DFT results

* NbK2As2 (Ibam): r2SCAN average volume per atom 32.1 Å³ per atom
* ScGe3Te (P-3m1): r2SCAN average volume per atom 25.8 Å³ per atom
* RuMgO4 (I4_1md): r2SCAN average volume per atom 10.7 Å³ per atom
* InZrN (Pnma): r2SCAN average volume per atom 20.0 Å³ per atom